Computed values

## W(CO)$_{6}$ adsorption on OH- and H-covered Si(100)-2×1, one OH and one H per dimer, all OH on the same side of the row, undissociated, 0.85 molecules/nm²
r2SCAN+rVV10 results
E$_{def}$,surf: 0.07 eV
E$_{def}$(adsorbate): 0.02 eV
adsorbate-slab interaction energy, excluding deformation energies: -0.57 eV
E$_{ads}$,nl (nonlocal dispersion part of the adsorption energy): -0.41 eV

## Sb(SiMe3)3 adsorbed on hydroxylated α-Al2O3(0001), with 15.3 bridging OH per nm², undissociated, 0.73 molecules/nm²
r2SCAN+rVV10 results
E$_{def}$,surf: 0.07 eV
E$_{def}$(adsorbate): 0.14 eV
adsorbate-slab interaction energy, excluding deformation energies: -1.17 eV
E$_{ads}$,nl (nonlocal dispersion part of the adsorption energy): -0.70 eV

## [Al(NMe2)3]2 adsorbed on α-cristobalite SiO2(101) with 4.9 single silanols per nm², undissociated, 0.61 molecules/nm²
r2SCAN+rVV10 results
E$_{def}$,surf: 0.47 eV
E$_{def}$(adsorbate): 0.45 eV
adsorbate-slab interaction energy, excluding deformation energies: -2.29 eV
E$_{ads}$,nl (nonlocal dispersion part of the adsorption energy): -0.69 eV

## Zr(NMe2)4 adsorbed on fluorinated monoclinic HfO2(001), with 7.6 bridging F per nm², undissociated, 0.95 molecules/nm²
r2SCAN+rVV10 results
remark: one of several forms of this termination; the surface is metastable, as it has a lower form
E$_{def}$,surf: 1.38 eV
E$_{def}$(adsorbate): 2.52 eV
adsorbate-slab interaction energy, excluding deformation energies: -7.48 eV
E$_{ads}$,nl (nonlocal dispersion part of the adsorption energy): -1.21 eV

## Br$_{2}$ adsorbed on Ru(0001) precovered with 1 ML H in fcc hollows, undissociated, 0.99 molecules/nm²
r2SCAN+rVV10 results
remark: at best metastable, as a reacted form is lower in r2SCAN+rVV10
E$_{def}$,surf: 0.01 eV
E$_{def}$(adsorbate): 0.05 eV
adsorbate-slab interaction energy, excluding deformation energies: -0.50 eV
E$_{ads}$,nl (nonlocal dispersion part of the adsorption energy): -0.21 eV
ΔZPE of adsorption: 0.00 eV
highest adsorbate harmonic frequency: 235 cm^-1

## trifluoroacetylacetone (enol) adsorbed on hydroxylated monoclinic ZrO2(-111), with 4.5 bridging OH per nm², undissociated, 0.75 molecules/nm²
r2SCAN+rVV10 results
remark: at best metastable, as a reacted form is lower in r2SCAN+rVV10; a bond of the surface opens
E$_{def}$,surf: 2.91 eV
E$_{def}$(adsorbate): 2.41 eV
adsorbate-slab interaction energy, excluding deformation energies: -7.02 eV
E$_{ads}$,nl (nonlocal dispersion part of the adsorption energy): -0.56 eV

## SiMe3(OMe) adsorbed on bare CoSi2(111), ending in a Si-Co-Si trilayer, undissociated, 0.91 molecules/nm²
r2SCAN+rVV10 results
E$_{def}$,surf: 0.07 eV
E$_{def}$(adsorbate): 0.32 eV
adsorbate-slab interaction energy, excluding deformation energies: -1.12 eV
E$_{ads}$,nl (nonlocal dispersion part of the adsorption energy): -0.47 eV

## atomic Cl adsorbed on Cu(100), with half a layer of Cl in fourfold hollows (c(2×2)), 0.99 adsorbates per nm²
r2SCAN+rVV10 results
E$_{def}$,surf: 1.42 eV
adsorbate-slab interaction energy, excluding deformation energies: -3.13 eV
E$_{ads}$,nl (nonlocal dispersion part of the adsorption energy): -0.23 eV
ΔZPE of adsorption: 0.04 eV
highest adsorbate harmonic frequency: 278 cm^-1